Computed values

Task: estimate the PBEsol result for the (100) facet of orthorhombic ErCrO<sub>3</sub> (film thickness 5.5 Å).
Answer: magnetic moment 1.09 μ_B/atom

Q: What does PET-OMat-S (machine-learned potential) give for Hf<sub>4</sub>Si<sub>4</sub>TeS<sub>3</sub> (#107) (remark: doubtful: it relaxed to a cell whose proportions differ from the given one's by over 8%)?
A: The bulk modulus B<sub>0</sub> is 63 GPa.

Q: What does PBEsol give for the (101) facet of Ca-Pd-Ag compound Ca<sub>5</sub>Pd<sub>4</sub>Ag (#123) (film thickness 13.7 Å)?
A: The density of states within about 0.2 eV of the Fermi energy is 0.491 states/eV per atom.

Task: estimate the PBEsol result for a (001) surface slab of Y-Fe-Sn compound YFe<sub>4</sub>Sn<sub>6</sub> (thickness ≈ 9 Å, indices referred to the ordered cell, Ge substituted for the outermost Sn).
Answer: mean NN distance 2.500 angstrom, out-of-plane distance between the outermost atoms 8.755 angstrom and nearest-neighbour distance from a substitution site to the rest of the slab 2.471 angstrom

Task: estimate the r²SCAN+rVV10 result for the (110) facet of magnesium cobalt arsenide MgCoAs (#62) (film thickness 5.0 Å).
Answer: work function 4.09 eV

Q: What does SCAN+rVV10 give for Bi substituting for Sn in SnPtO4 (P2/m) (1 in 4)?
A: The computed largest energy gap near the Fermi level is 0.215 eV and the computed energy separation between the highest filled and lowest empty states is 0.000 eV.

Task: estimate the PBEsol result for the iron titanium silicide FeTi<sub>2</sub>Si<sub>2</sub> (#12).
Answer: bulk modulus B<sub>0</sub> 174 GPa

Task: estimate the EAM (force field) result for the (100) surface of WCoPt2 (I4/mmm) (3.8 Å film).
Answer: surface formation energy 2.41 J/m²

Task: estimate the HSE06+D3(BJ) result for Pt4SSe5Te2 (P3m1).
Answer: density of states within about 0.4 eV of the Fermi energy 0.222 states/eV per atom

Task: estimate the MS1 result for Sb-site Si in palladium platinum antimonide PdPt<sub>2</sub>Sb<sub>2</sub> (#166) (substitution level 1/14) (remark: doubtful: it includes the strain energy of another functional's geometry).
Answer: substitution energy E<sub>sub</sub> 0.15 eV

Q: What does r²SCAN give for the (001) surface of La2HfZrPt2 (Ibam) (4.7 Å film)?
A: The work function is 2.79 eV.

Q: What does HSEsol give for the (001) surface of cotunnite-type MnF2 (Pnma) (10.3 Å film) (remark: not the ground state; doubtful: the cells may differ in a second way, such as a distortion that only some of them made, so their differences needn't come from the stated change)?
A: The electron affinity χ is 3.25 eV.

Q: What does LDA give for Cu2CoIrS4 (Pm)?
A: The atomic volume is 16.3 Å^3/atom.

Task: estimate the r²SCAN result for the (100) surface of Zr2VSi2 (P4/mbm) (9.9 Å film).
Answer: magnetic moment 0.52 μ_B/atom

Task: estimate the PBEsol result for the (110) facet of Co-Pt-Ni compound Co<sub>4</sub>PtNi<sub>4</sub> (#139) (film thickness 21.2 Å).
Answer: surface formation energy 3.00 J/m²

Task: estimate the r²SCAN+SOC result for the (001) surface of CaIrGa4 (Pmma) (6.9 Å film) (remark: doubtful: it includes the strain energy of another functional's geometry).
Answer: surface formation energy 1.08 J/m²

Q: What does PBEsol give for a (001) film of CrAl12 (about 8 Å thick)?
A: The work function is 4.07 eV.

Q: What does HISS give for Ti<sub>4</sub>CrCN<sub>4</sub> (#166)?
A: The largest atomic spin magnetic moment is 2.524 Bohr magnetons.

Q: What does r²SCAN give for N-site O in yttrium platinum nitride Y<sub>2</sub>PtN<sub>2</sub> (#139) (substitution level 1/10)?
A: The unit cell dimension a is 3.434 angstrom, the length of lattice vector c is 12.67 angstrom, the mean dopant–neighbour distance over the 6 closest atoms is 2.391 angstrom and the lattice volume change on a per-atom basis is -0.512 %.

Task: estimate the LDA result for the (11-20) facet of Ti<sub>4</sub>SiC<sub>2</sub>S (#187) (film thickness 4.6 Å).
Answer: work function 3.96 eV

Q: What does HSE06 give for the (110) facet of Ta-Mn-Fe compound Ta<sub>5</sub>Mn<sub>4</sub>Fe (#123) (film thickness 4.3 Å)?
A: The computed band gap E<sub>g</sub> is 0.00 eV.

Task: estimate the HSE06 result for the (110) facet of Sc-Ni-Cu compound Sc<sub>4</sub>NiCu<sub>3</sub> (#123) (film thickness 6.7 Å).
Answer: density of states within about 0.2 eV of the Fermi energy 0.670 states/eV per atom

Task: estimate the PET-OMat-S (machine-learned potential) result for a neutral Pt vacancy (site 5 of 5) in Pt-Cu compound Pt<sub>7</sub>Cu<sub>5</sub> (#25) (36-atom supercell, Cu-rich conditions).
Answer: formation energy 1.18 eV

Task: estimate the rVV10 result for Te-site Bi (site 3 of 3) in Hf<sub>2</sub>Nb<sub>2</sub>S<sub>5</sub>Te<sub>3</sub> (#6) (substitution level 1/6).
Answer: substitution energy E<sub>sub</sub> 1.16 eV

Task: estimate the CHGNet 0.3.0 (machine-learned potential) result for the tantalum vanadium oxide TaV<sub>3</sub>O<sub>10</sub> (#1).
Answer: atomic volume 11.4 Å^3/atom

Q: What does HSE06 give for P-site C in Al<sub>6</sub>PAsSb<sub>4</sub> (#1) (substitution level 1/4)?
A: The computed energy separation between the highest filled and lowest empty states is 0.000 eV.

Q: What does PBEsol give for the (10-10) facet of Ti-Cu-Al compound TiCu<sub>2</sub>Al (#194) (film thickness 7.1 Å)?
A: The density of states within about 0.2 eV of the Fermi energy is 0.834 states/eV per atom.

Q: What does MACE-MPA-0 (machine-learned potential) give for the zirconium zinc oxide Zr<sub>3</sub>ZnO (#63)?
A: The bulk modulus B<sub>0</sub> is 142 GPa.

Task: estimate the HISS result for the V-Mn compound V<sub>10</sub>Mn (#12).
Answer: computed band gap E<sub>g</sub> 0.00 eV

Q: What does HSE06 give for a neutral Te vacancy (next to 3 Be and 1 Zn) in beryllium mercury zinc telluride Be<sub>3</sub>HgZn<sub>2</sub>Te<sub>6</sub> (#156) (36-site supercell, all Δμ = 0 relative to the elemental phases) (remark: doubtful: it includes the strain energy of another functional's geometry)?
A: The formation energy is 3.97 eV.

Q: What does r²SCAN give for Ga substituting for Pt (next to 3 Pt and 3 Te) in mitrofanovite Pt3Te4 (R-3m) (1 in 12)?
A: The density of states within about 0.4 eV of the Fermi energy is 0.338 states/eV per atom.

Task: estimate the TM result for MgCd4Se2Te3 (Cm).
Answer: computed band gap E<sub>g</sub> 0.98 eV